Computed values

At the PBE+D3(BJ) level, Al4AsPS3 (P-6m2) (remark: doubtful: it includes the strain energy of another functional's geometry) shows an E_form of -0.49 eV per atom. At the PBEsol level, BaCu2PAs (P4mm) shows a cell volume per atom of 23.0 A^3/atom. At the LDA level, ordered InSe0.25S0.75 (Pm) shows an E_form of -0.60 eV per atom. According to PBEsol, CdCoO2 (Pmc21) (spins ferromagnetic) has a cell volume per atom of 13.5 A^3/atom. According to PBEsol, HfZrVN3 (P3m1) (remark: doubtful) has a density of states N(E) averaged over approximately EF ± 0.2 eV of 0.498 states/eV per atom. At the PET-MAD-S 1.6 (machine-learned potential) level, TaP (I41md) shows a cell volume per atom of 15.7 A^3/atom. According to MACE-MPA-0 (machine-learned potential), CdPbO3 (Pm-3m) has a G_Hill of 30.69 GPa, an E_Hill of 83.27 GPa, a c11 of 205.8 GPa, a c12 of 42.35 GPa, a c44 of 13.66 GPa and an isotropic Poisson ratio (VRH) of 0.357. According to PBE, Hf2Ni2GeSi (Pmn21) (remark: doubtful: it includes the strain energy of another functional's geometry) has an E_form of -0.79 eV per atom. According to PET-OMat-S (machine-learned potential), CuNi4AlSe8 (F-43m) has a compression modulus of 80 GPa. At the HSE06 level, ordered Hf0.25Zr0.5Ti0.25O2 (I-42m) (-2% biaxial strain in the (110) plane) shows a computed band gap Eg of 5.10 eV. At the LDA level, BeGeAs2 (R3m) (on the lattice of BeSnAs2) shows a density of states N(E) averaged over approximately EF ± 0.2 eV of 0.070 states/eV per atom. At the WC level, SrCu2Ge2 (I4/mmm) (on the lattice of LaCu2Ge2) shows a density of states N(E) averaged over approximately EF ± 0.2 eV of 0.310 states/eV per atom. At the r2SCAN+rVV10 level, clausthalite (PbSe) (at 1 GPa) shows a computed direct gap Eg,dir of 0.520 eV. In experiments on PbSe (rocksalt, Fm-3m) at ambient pressure, the smallest direct gap is 0.29 eV (300 K). According to PBEsol+D3(BJ), RbLiS (P4/nmm) has a computed band gap Eg of 3.15 eV. At the PBEsol level, CrNi3 (I4/mmm) (at 6 GPa) shows a density of states N(E) averaged over approximately EF ± 0.2 eV of 0.926 states/eV per atom, an average band velocity magnitude at EF of 2.523 10⁵ m/s, a spin polarization near EF of 32.79 % and a largest single-site spin moment (m_max) of 1.128 μ_B. According to PET-MAD-S 1.6 (machine-learned potential), LaZr3Si4 (Pm) has a cell volume per atom of 19.5 A^3/atom.